In experiments on Au (Fm-3m), the mean surface energy is 1.39 J/m² (at melting point). When a (11-20)-oriented surface of hcp gold (P6_3/mmc) (5.7 Å thick film) is calculated with HSE06 (remark: doubtful: it includes the strain energy of another functional's geometry), the surface energy is 0.98 J/m2.
We ran PBEsol on the (100) surface of Rb5Cl4I (C2/m) (6.8 Å film) and found that its surface energy is 0.31 J/m2.
When MoS5Te3W3 (P3m1) is calculated with HISS, the theoretical gap between filled and empty levels is 0.039 eV.
We ran PBEsol on neutral Rh_Ge (4-fold site) in Ge3La2Rh4Zn (P-4m2) (calculated in a cell of 30 atoms) and found that its density of states within about 0.4 eV of the Fermi level is 0.573 states/eV per atom.
When Br4Cs2I2Ta (I4/mmm) is calculated with r2SCAN, the lattice constant a is 7.932 Å, the lattice constant c is 11.06 Å, the density is 4.870 g/cm³, the mean distance to the nearest neighbour is 2.926 Å and the mean distance from Cs to its 12 nearest neighbours is 3.952 Å.
When Pb substituting for Sn in CaSnO3 (Pnma) (1 in 8) is calculated with HSE06, the lattice constant a is 5.700 Å, the lattice constant b is 7.921 Å, the lattice constant c is 5.528 Å, the mean distance from the doped site to its 6 nearest neighbours is 2.138 Å and the change in volume per atom is 1.196 %.
When GaAl2B2N5 (Imm2) is calculated with r2SCAN, the lattice constant a is 2.875 Å, the lattice constant b is 14.26 Å and the lattice constant c is 4.206 Å.
When C3Hf5O2Zr (P1) is calculated with r2SCAN, the transverse speed of sound in a polycrystal is 3.230 km/s and the elastic Debye temperature is 450.7 K.
When Hg2AlGa3Se4 (Cm) is calculated with PBEsol, the volume is 26.5 Å³/atom.
When a neutral Cs vacancy in Cs2ZrCl4Br2 (C2/m) (36-atom cell) is calculated with DD-r2SCANH, the net spin moment of the cell is 1 μB and the largest spin moment on one atom is 0.250 μB.
We ran PBEsol on Al6Co2Cu3Ni (Pm) and found that its volume is 12.1 Å³/atom.
We ran r2SCAN on AlGaGeMgN4 (Ima2) and found that its mean distance from Al to its 4 nearest neighbours is 1.906 Å.
We ran r2SCAN on BaPdSi2Sn (I4mm) and found that its density of states within about 0.4 eV of the Fermi level is 0.331 states/eV per atom.
We ran MACE-MPA-0 (machine-learned potential) on CoCuCr2O8 (C2/m) and found that its highest zone-centre vibration of the computed cell is 857.9 cm⁻¹.
When a (111)-oriented surface of nickel (Fm-3m) (8.0 Å thick film) is calculated with LDA, the magnetic moment is 0.64 μB/atom.
We ran HSE06 on RbSe3 (P-1) and found that its volume is 35.2 Å³/atom.
We ran PBEsol on a (010)-oriented surface of AuCu4 (Immm) (5.3 Å thick film) (remark: doubtful: the k-mesh, or the interpolation on it, may be too coarse) and found that its work function is 4.71 eV.
We ran r2SCAN on Se substituting for Si in MgCu2SiS4 (Pmn21) (1 in 4) and found that its lattice constant a is 7.577 Å, its lattice constant b is 6.488 Å, its lattice constant c is 6.221 Å, its mean distance from the doped site to its 4 nearest neighbours is 2.447 Å and its change in volume per atom is 2.581 %.
We ran PET-OMat-S (machine-learned potential) on Fe_Sn in CdPSbSn (I2_12_12_1) (sublattice concentration 1/8) and found that its substitution energy is 1.08 eV.
When a two-dimensional (2D) nanosheet of At2Cd (R-3m) (3 ML) is calculated with HSE06+D3, the cleavage energy is 0.15 J/m2.
We ran PET-OMat-S (machine-learned potential) on MgSc3Zn (Cmcm) (remark: without LO-TO splitting) and found that its highest zone-center phonon is 269 cm-1.
When the (001) surface of In2VO5 (Cmcm) (15.4 Å film) is calculated with MVS, the magnetic moment is 0.12 μB/atom.
When Cu_Hg in Ag2HgS4Si (Pmn2_1) (sublattice concentration 1/4) is calculated with PBEsol, the substitution energy is 0.26 eV.
When CrCs4Se4 (I-42m) is calculated with PET-OMat-S (machine-learned potential), the formation energy is -0.98 eV/atom.